DFT results

formula	case	theory	remark	result
a-HfO₂ (F coverage: 6.7 nm⁻²)	(cyclopentadienyl)tris(dimethylamido)hafnium adsorbed, slab cell with a surface area of 1.19 nm²	transition-state theory on optB88-vdW//r²SCAN+rVV10	not checked against measurements; one patch of a glass that a learned potential made; the slab has a lower form	Arrhenius activation energy of molecular desorption (250 °C) 2.02 eV; log10 of the rate constant of molecular desorption in s⁻¹ (150 °C) -1.0; log10 of the rate constant of molecular desorption in s⁻¹ (250 °C) 3.6; log10 of the rate constant of molecular desorption in s⁻¹ (350 °C) 6.7; log10 of the rate constant of molecular desorption in s⁻¹ (450 °C) 9.0
bare copper(111)	reaction HfCp2Me2 → HfC11H13* + CH3* (HfCp2Me2 = bis(cyclopentadienyl)dimethylhafnium) at a full inhibitor layer of acetic acid (bound by AcOH → C2H3O2* + ½ H2; 6.7 per nm²), less one molecule per cell,, slab cell with a surface area of 1.48 nm²	rev-vdW-DF2//r²SCAN+rVV10	not checked against measurements; an unconfirmed saddle; the inhibitors move aside, over an unknown barrier	transition-state energy (relative to the separated reactants) 1.48 eV; activation barrier (from the adsorbed state) 1.95 eV; shift of the transition-state energy by the inhibitor (inhibited less uninhibited surface, each at its best site) 1.42 eV
amorphous SiO2 with 4.1 OH per nm²	dicarbonyl(methylcyclopentadienyl)(nitrosyl)molybdenum adsorbed on a full inhibitor layer of (dimethylamino)trimethylsilane (bound by SiMe3(NMe2) + H* → SiC3H9* + C2H7N; 2.8 per nm²), 1.45 nm² cell	transition-state theory on HSE06-D3(BJ)//r²SCAN+rVV10	not checked against measurements; one patch of a glass that a learned potential made; the slab has a lower form; with estimated vibrations	log10 of the rate constant of molecular desorption in s⁻¹ (150 °C) 11.5; log10 of the rate constant of molecular desorption in s⁻¹ (250 °C) 12.8
Co(0001) with 1 ML of H in fcc hollow sites	MoCl5 adsorbed, slab cell with a surface area of 0.84 nm²	transition-state theory on optB88-vdW//r²SCAN+rVV10	not checked against measurements; a structure isn't fully relaxed; another reaction may be faster; the adsorbed molecule has a nearly broken bond	log10 of the rate constant of molecular desorption in s⁻¹ (150 °C) 12.6
molybdenum (110) surface with an ordered (2×1) oxygen adlayer in three-fold hollows at half-monolayer coverage	reaction [C6H6N]* + MoO2Cl2 → Cl* + [C6H6N]MoO2Cl at a full inhibitor layer of aniline (bound by aniline → C6H6N* + ½ H2; 3.9 per nm²), in-plane cell area 1.82 nm², pressure of the gas 10 Pa	transition-state theory on r²SCAN+rVV10	not checked against measurements; from a constrained structure, not a true saddle; with estimated vibrations	Arrhenius activation energy of the reaction from the adsorbed state (400 °C) 1.52 eV; log10 of the prefactor of the reaction from the adsorbed state in s⁻¹ (400 °C) 11.0; log10 of the rate constant of the reaction from the adsorbed state in s⁻¹ (400 °C) -0.3; log10 of the reverse rate constant in s⁻¹ (400 °C) 2.7; log10 of the reaction probability per collision (400 °C) -13.6
wurtzite CoO(0001) with 5.7 bridging OH per nm² (a model of native cobalt oxide)	HfCl4 adsorbed on a full inhibitor layer of 3-hexyne (bound by hexyne + H* → C6H11*; 2.8 per nm²), less one molecule per cell,, slab cell with a surface area of 1.40 nm²	transition-state theory on HSE06-D3(BJ)//r²SCAN+rVV10	not checked against measurements; with estimated vibrations	Arrhenius activation energy of molecular desorption (250 °C) 3.31 eV; log10 of the rate constant of molecular desorption in s⁻¹ (150 °C) -21.5; log10 of the rate constant of molecular desorption in s⁻¹ (250 °C) -14.0; log10 of the rate constant of molecular desorption in s⁻¹ (350 °C) -8.9
bare tungsten(110)	reaction Hf(NMe2)4 → C8H23HfN4* + H* (by C-H scission; Hf(NMe2)4 = tetrakis(dimethylamido)hafnium) at a full inhibitor layer of phenol (bound by phenol → C6H5O* + ½ H2; 2.7 per nm²), less one molecule per cell,, slab cell with a surface area of 1.48 nm²	optB88-vdW//r²SCAN+rVV10	not checked against measurements; an unconfirmed saddle	transition-state energy (relative to the separated reactants) -0.43 eV; shift of the transition-state energy by the inhibitor (inhibited less uninhibited surface, each at its best site) 2.50 eV
amorphous WO₃ slab with a surface OH density of 4.1 per nm², modeling the native oxide on tungsten	reaction O-H* + HfCl4 → O-HfCl3* + HCl at a full inhibitor layer of trimethoxy(propyl)silane (bound by Si(nPr)(OMe)3 + H* → SiC5H13O2* + CH4O; 2.0 per nm²), less one molecule per cell,, slab cell with a surface area of 1.46 nm²	optB88-vdW//r²SCAN+rVV10	not checked against measurements; one patch of a glass that a learned potential made; other bonds change too	reaction energy (from the separated reactants to the adsorbed products) -0.86 eV; reaction energy (from the separated reactants to the separated products) -0.43 eV
hydrogen-passivated Si₀.₅Ge₀.₅(100)-(2×1) surface with a single H on every dimer atom	reaction GeCl4 → GeCl3* + Cl*, slab cell with a surface area of 1.22 nm²	optB88-vdW//r²SCAN+rVV10	not checked against measurements; one random arrangement of the alloy; other bonds change too	reaction energy (from the separated reactants to the adsorbed products) -0.90 eV
bare ruthenium(0001)	H2 adsorbed on a full inhibitor layer of 2,2,6,6-tetramethyl-3,5-heptanedione (enol) (bound by Hthd → C11H19O2* + ½ H2; 1.9 per nm²), slab cell with a surface area of 1.57 nm²	rev-vdW-DF2//r²SCAN+rVV10	r2SCAN+rVV10 missed its lab check on layers' densities and losses	molecular adsorption energy (negative if bound) -0.48 eV
4H-SiC(0001), with one OH on each top Si atom	reaction Ru(dmbd)(CO)3 → Ru(dmbd)(CO)2* + CO (Ru(dmbd)(CO)3 = tricarbonyl(2,3-dimethylbutadiene)ruthenium), 0.98 nm² cell	optB88-vdW//r²SCAN+rVV10	r2SCAN+rVV10 missed its lab check on barriers; from a constrained structure, not a true saddle; on the hexagonally stacked one of this polytype's two terraces	activation barrier (from the adsorbed state) 1.90 eV; transition-state energy (relative to the separated reactants) 1.15 eV
H-passivated Si(100)-2×1 with each dimer atom bonded to one H	reaction Si-H* + Hf(MeCp)2Me(OMe) → Si-OMe* + HfH(MeCp)2Me (Hf(MeCp)2Me(OMe) = methoxo(methyl)bis(methylcyclopentadienyl)hafnium), in-plane cell area 1.18 nm², pressure of the gas 10 Pa	transition-state theory on HSE06-D3(BJ)//r²SCAN+rVV10	r2SCAN+rVV10 missed its lab check on sticking probabilities; a higher saddle may lie on the way; an unconfirmed saddle; from a constrained structure, not a true saddle	log10 of the rate constant of the reaction from the adsorbed state in s⁻¹ (250 °C) -2.8
bare TiN(100)	dicarbonyl(methylcyclopentadienyl)(nitrosyl)molybdenum adsorbed on a full inhibitor layer of aniline (bound by aniline → C6H6N* + ½ H2; 4.5 per nm²), 1.78 nm² cell	transition-state theory on optB88-vdW//r²SCAN+rVV10	not checked against measurements; its electronic state is in doubt; with estimated vibrations	log10 of the rate constant of molecular desorption in s⁻¹ (150 °C) 11.8; log10 of the rate constant of molecular desorption in s⁻¹ (250 °C) 13.0
hydroxylated m-ZrO₂(1̄11) surface (4.5 bridging OH/nm²)	reaction [C4H9S]* + MoO2Cl2 → Cl* + [C4H9S]MoO2Cl* at a full inhibitor layer of butanethiol (bound by BuSH + OH* → C4H9S* + H2O; 3.0 per nm²), in-plane cell area 1.33 nm², pressure of the gas 10 Pa	transition-state theory on HSE06-D3(BJ)//r²SCAN+rVV10	not checked against measurements; from a constrained structure, not a true saddle; in the adsorbed product the ligand only bridges to the surface; no saddle was found; the product can fall back, so it assumes a further step that takes 1 s; with estimated vibrations	log10 of the net rate per site in s⁻¹, ignoring competing reactions (250 °C) 1.9; log10 of the net rate per site in s⁻¹, ignoring competing reactions (400 °C) 1.4; log10 of the net rate per site in s⁻¹, ignoring competing reactions (550 °C) 0.4
(0001) surface of β-Si₃N₄ bearing 6.0 chlorine atoms and 6.0 NH groups per square nanometer	RuO4 adsorbed, slab cell with a surface area of 1.50 nm²	r²SCAN+rVV10	-	change in the cell's dipole moment on adsorption (positive if its positive end points outward) -0.04 e Å; zero-point correction to the adsorption energy 0.01 eV; harmonic entropy of adsorption (250 °C, 1 bar) -132 J/(mol K)
amorphous Al₂O₃ film surface with an areal OH density of 7.2/nm²	reaction O-H* + GaCl3 → O-GaCl2* + HCl at a full inhibitor layer of aniline (bound by aniline + OH* → C6H6N* + H2O; 4.5 per nm²), slab cell with a surface area of 1.11 nm²	HSE06-D3(BJ)//r²SCAN+rVV10	not checked against measurements; one patch of a glass that a learned potential made; the slab has a lower form; the top may be a constrained point on the way into the layer	transition-state energy (relative to the separated reactants) 0.87 eV; shift of the transition-state energy by the inhibitor (inhibited less uninhibited surface, each at its best site) 1.86 eV